Simulation summary

We ran r²SCAN on monoclinic AlPd4Mn (No. 12) and found that its DOS at E_F is 0.31 per eV per atom.

When tetragonal InWTi2 (No. 123) is calculated with r²SCAN, the DOS at E_F is 0.60 per eV per atom.

We ran r²SCAN on trigonal ZnRhTi (No. 164) and found that its DOS at E_F is 0.46 per eV per atom.

When Sr2Ni3PdSb4 (P-4m2) is calculated with r²SCAN, the DOS at E_F is 0.56 per eV per atom.

When tetragonal GaAu5Mg4 (No. 123) is calculated with r²SCAN, the DOS at E_F is 0.28 per eV per atom.

We ran r²SCAN on tetragonal AuAg2Mn (No. 139) and found that its DOS at E_F is 0.31 per eV per atom.

When orthorhombic PtScGe (No. 62) is calculated with r²SCAN, the DOS at E_F is 0.37 per eV per atom.

We ran r²SCAN on monoclinic Ga2PtMg2 (No. 12) and found that its DOS at E_F is 0.32 per eV per atom.

We ran r²SCAN on monoclinic Ga2ZnCa8 (No. 12) and found that its DOS at E_F is 0.36 per eV per atom.

We ran r²SCAN on orthorhombic Al2IrY (No. 63) and found that its DOS at E_F is 0.60 per eV per atom.

When hexagonal Pt2Ba (No. 191) is calculated with r²SCAN, the DOS at E_F is 0.11 per eV per atom.

When monoclinic Bi6PdRh (No. 12) is calculated with r2SCAN+rVV10, the DOS at E_F is 0.41 per eV per atom.

When orthorhombic Ir6Fe5W (No. 71) is calculated with r²SCAN, the DOS at E_F is 0.61 per eV per atom.

We ran r²SCAN on Ti5IrPd4 (P4/mmm) and found that its DOS at E_F is 0.85 per eV per atom.

We ran r²SCAN on Sc3CuZn2 (P4/mmm) and found that its DOS at E_F is 0.67 per eV per atom.

When ThRhSiH (P4/nmm) is calculated with r²SCAN, the DOS at E_F is 0.37 per eV per atom.